amorphous phase of In-Ga-Zn-O with 1:3:2 cation stoichiometry, Ga atom (bonded to 4 O; 2.39 Å from the defect) at interstitial H (charge +1; as a hydroxyl; nearest metals Ga at 2.4 Å, Ga at 2.5 Å, Ga at 2.5 Å, Ga at 2.7 Å and In at 3.2 Å) by LAK on r2SCAN geometries (remark: such values missed their lab check; a learned potential made the glass) → ⁷¹Ga quadrupolar coupling constant C_Q -17.6 MHz
gas-phase dissociative ionization e⁻ + AlMe2(SiCl3) → AlMe2⁺ + SiCl3 + 2 e⁻ by r2SCAN-D4//ωB97X-D3(BJ) (remark: not checked against measurements) → thermochemical threshold at 0 K 9.19 eV
monoclinic HfO2 (space group P2_1/c), ruthenium substitutional on hafnium (Ru_Hf), total magnetic moment 2 μB for q = +2 and 3 μB for q = +1 by HSE06 (remark: a lower electronic state was found; such values missed their lab check) → effective vibrational quantum ħΩ at charge +2 along the generalized coordinate Q between charge states +2 and +1 32 meV, Franck–Condon shift dFC in charge state +1, from the geometry of charge state +2 1.48 eV, dimensionless Huang–Rhys coupling constant S for the defect relaxing in charge state +1 from its charge +2 geometry 55, effective vibrational quantum ħΩ at charge +1 along the generalized coordinate Q between charge states +2 and +1 23 meV, 0 K emission peak width (FWHM) for capture of a CBM electron by the +2 charge state 0.55 eV
amorphous In-Ga-Zn oxide (In:Ga:Zn = 2:1:1), In atom (bonded to 6 O at 2.07 to 2.33 Å), defect-free, quenched sample 2 by LAK on r2SCAN geometries (remark: such values missed their lab check, which had only other elements; a learned potential made the glass) → ¹¹⁵In quadrupole coupling C_Q (eQV_zz/h) 199 MHz
aqueous [Pb(HO2)(H2O2)(OH)], distorted trigonal pyramidal, singlet, ligand bound by 1 O and 1 OH, protonated at O ×2 and coordinated O; ligand, in any protonation state: peroxide by ωB97M-V/SMD//B3LYP-D4 with no outer waters → Pb–O(ligand) Wiberg bond index 0.50, Wiberg bond order from Pb to the ligand's OH 0.17, WBI(Pb–OH) 0.51
(101)-oriented alpha-cristobalite SiO2 with 4.9 surface OCH3 sites per nm², band of the rock of CH3 bonded to O (16 modes per cell), slab model with a cell area of 1.6 nm² by PBEsol (remark: not checked against measurements; rough, from few k-points) → IR intensity per cell summed over both in-plane directions 380 km/mol
reaction CoOI2(g) + e⁻ → CoI2⁺(g) + O(g) + 2e⁻ by CCSD(T)//ωB97X-D3(BJ) (remark: not checked against measurements; a ground state's spin is unsure) → thermochemical threshold at 0 K 11.40 eV
t-ZrO2 (101) slab in vacuum (P42/nmc, 5 cation layers), 3.6 × 3.6 × 5.2 Å cell setting, bare surfaces, lateral lattice parameters relaxed, areas from the unrelaxed slab by r2SCAN+rVV10 (remark: this method missed its lab check) → (d_1,2 − d_bulk)/d_bulk for cation planes numbered from the surface (mean over both sides of the slab) 1.6 %, (d_2,3 − d_bulk)/d_bulk for cation planes numbered from the surface (mean over both sides of the slab) 3.8 %
amorphous HfSiO4, reaction Si-O + H2O → Si-OH + H-O of one molecule with one Si-O bond, at one 1.59 Å bond picked for a low transition state, with the attacked Si bonded to 4 O, and the leaving O to 1 Si and 1 Hf at an angle of 117° to the bond, in the product by r2SCAN+rVV10 (remark: a learned potential made the glass; other bonds change too; the attacked bond doesn't fully break) → d(Si–O) between the attacked and leaving atoms 1.70 Å, distance of the molecule's oxygen atom from the attacked silicon atom 1.88 Å, O–H distance (O from the molecule, H the transferred atom) 2.21 Å, distance d(O–H) between the leaving and transferred atoms 0.97 Å
amorphous Al2O3 surface bearing 7.2 OH groups per nm², H2O adsorbed on a full inhibitor layer of bis(dimethylamino)dimethylsilane (bound by SiMe2(NMe2)2 + H* → SiC4H12N* + C2H7N; 1.8 per nm²), surface cell area 1.11 nm², p = 10 Pa by transition-state theory on optB88-vdW//r2SCAN+rVV10 (remark: r2SCAN+rVV10 missed its lab check on layers' densities and losses; one patch of a glass that a learned potential made; the slab has a lower form) → base-10 logarithm of the equilibrium fractional coverage of the intact adsorbate at 250 °C, without reactions -5.8
wurtzite-type GaN with gadolinium substituted on 16.7% of the cation sites, (0001) thin film under -3% biaxial strain, one quasirandom Ga40Gd8N48 supercell by r2SCAN+rVV10 → average Bader charge of Ga 1.64 e, average Bader charge of Gd 1.88 e, average Bader charge of N -1.68 e
O2 adsorbed on Al/Sc-terminated Al3Sc(111) by r2SCAN+rVV10//rev-vdW-DF2 (remark: the same calculation in rev-vdW-DF2 missed its lab check on binding energies; some starts fell apart, so it may be short-lived) → harmonic Gibbs free energy of adsorption at 10 Pa and 200 °C -2.44 eV, harmonic Gibbs free energy of adsorption at 10 Pa and 300 °C -2.20 eV, harmonic Gibbs free energy of adsorption at 10 Pa and 400 °C -1.96 eV